First-principles data

formula	space group	functional	remark	energy of mixing ΔE_mix (reference states: CdO and ZnO, both in space group P63/mmc) [meV atom⁻¹]
Zn5CdO6	R32	OFR2	doubtful: the cell and its end members may not have kept one structure	24.57